Simulation summary

Q: What does MEAM (force field) give for MoPt2-type Ni₂V (under uniaxial strain of +3% in the [001] direction)?
A: The E_strained − E_unstrained is 8.020 meV/atom and the uniaxial tensile stress (negative in compression) is 6.962 GPa.

Q: What does r2SCAN meta-GGA give for wurtzite AlN (space group P63mc) (+1.12% shear strain between [0001] and [11-20])?
A: The E_strained − E_unstrained is 0.503 meV/atom and the τ_shear is 1.381 GPa.